HISS predicts that C4 Hf5 N1 (space group Immm) has a calculated VBM–CBM gap of 0.0 eV.
hybrid DFT (HSE06) gives Co4 Fe2 Mn1 Pt2 (space group P3m1) ((0001) in-plane biaxial strain of +1%) (remark: doubtful: the cells may be in different spin or electronic states, so their differences needn't come from the stated change) a DOS within ~0.2 eV of EF of 0.310 states/eV per atom, a spin polarisation of the electronic states near the Fermi level of -20.51 % and a maximum spin magnetic moment on a single atom of 3.720 μ_B.
PET-MAD-S 1.6 (machine-learned potential) gives L12 NbCo3 (space group Pm-3m) (-0.8% uniaxial deformation along [001]) a volume per atom of 12 Å³/atom.
r2SCAN+D3(BJ) predicts that Pt1 S4 Ti1 (space group P2/m) has a formation energy per atom of -1.0 eV per atom.